Simulation summary

GGA-PBEsol run on PtCu4 (I4/mmm) finished: cell volume per atom = 12.1 Å³/atom
r²SCAN run on Ni3Fe (No. 194), substitutional Ru impurity at the Fe site, sublattice concentration 1/6 finished: substitutional energy = 0.79 eV
HSE run on La6RuIr2Rh (R3), Zr substituting for La (site 2 of 2), 1 in 18 finished: substitutional energy = 0.49 eV
LDA run on PdCuGaO4 (No. 74) finished: calculated electronic gap between occupied and empty levels = 0.180 eV
r²SCAN run on Zr3NbBi (C2/m) finished: cell volume per atom = 22.9 Å³/atom
MACE-MPA-0 (machine-learned potential) run on MnFePd3Ni3 (P4mm), neutral Ni-on-Mn antisite, 32-atom cell, from the pure elements finished: ΔEf = 0.82 eV
r²SCAN run on MnFeCoPd8 (No. 8) finished: density of electronic states g(E) within roughly 0.4 eV on either side of the Fermi level = 0.613 states/eV per atom, electron spin polarization in an energy window around EF = -36.83 %, maximum local spin moment = 4.053 μ_B
WC run on (100) ordered In0.4Ga0.6As0.2Sb0.8 surface (No. 44), 6.6 Å slab finished: ionization energy = 4.47 eV
HSE run on Rb2NaScBr6 (I4/m), neutral Br interstitial, 30-atom cell, from the pure elements (remark: doubtful: it includes the strain energy of another functional's geometry) finished: ΔEf = 1.39 eV
LDA run on TlF (No. 57), sheet, layer count 1 (remark: doubtful) finished: cleavage energy = 0.30 J/m^2
r²SCAN+SOC run on (100) Y3PSb2 surface (No. 139), 8.4 Å slab finished: vacuum work function = 3.76 eV
PET-OMat-S (machine-learned potential) run on YPtSn (P-62m), (10-10) surface, 6.4 Å film finished: E_surf = 1.14 J/m^2
BEEF-vdW run on Ti13Nb3 (Amm2), Ta substituting for Ti (site 1 of 7), 1 in 26 finished: density of electronic states g(E) within roughly 0.4 eV on either side of the Fermi level = 1.462 states/eV per atom
r²SCAN run on TlO3Cl (R3m), neutral Cl-on-Tl antisite, 35-atom cell finished: total magnetic moment per cell = 2 μ_B
BEEF-vdW run on LaAg4Zn8 (No. 12), neutral vacant Ag site (site 1 of 2), 26 atoms per supercell, pure elements as reference (remark: doubtful: it includes the strain energy of another functional's geometry) finished: ΔEf = 0.03 eV
r²SCAN run on La4SbAs2Te (No. 10), neutral vacant Te site, 32 atoms per supercell, pure elements as reference finished: ΔEf = 4.60 eV
r²SCAN run on (110) TaPd2Zn surface (No. 123), 8.0 Å slab finished: mean nearest-neighbor separation = 2.662 Å, film thickness (nucleus to nucleus) = 6.234 Å, shortest nearest-neighbor distance = 2.630 Å
v2-sregTM run on (110) Heusler YAu2In surface (No. 225), 7.3 Å slab finished: density of electronic states g(E) within roughly 0.2 eV on either side of the Fermi level = 0.503 states/eV per atom
HSE run on (010) Pd5CuGa6 surface (No. 65), 19.5 Å slab finished: calculated energy band gap = 0.00 eV
LDA run on Au2Al, (110) film, about 10 Å thick finished: vacuum work function = 4.79 eV
r²SCAN+rVV10 run on orthorhombic perovskite LaGaO3, substitutional Co impurity at the Ga site, sublattice concentration 1/8 (remark: doubtful: the run may have ended in a false, metastable or unconverged electronic or spin state) finished: total magnetic moment per cell = 4 μ_B, maximum local spin moment = 3.025 μ_B
HSE run on (001) Ag4Al3 surface (No. 12), 13.0 Å slab finished: density of electronic states g(E) within roughly 0.2 eV on either side of the Fermi level = 0.253 states/eV per atom
GGA-PBEsol run on (100) PbTe2 surface (No. 140), 13.8 Å slab finished: E_surf = 0.32 J/m^2
PBEsol+SOC run on TiTa2 (I4/mmm) finished: density of electronic states g(E) within roughly 0.2 eV on either side of the Fermi level = 1.793 states/eV per atom, avg. Fermi velocity vF = 3.177 10⁵ m/s